Computed values

Crystal, Symmetry, Functional, Volume [A^3/atom]
lithium gold antimonide (LiAu2Sb2), I4/mmm, DFT-PBEsol, 24.4